Ge₃Sc₂Se₃Te₃ in C2/m, uniaxial strain ∥ [001]: -0.8%
functional: DFT (PBE)
V/N: 26 Å³/atom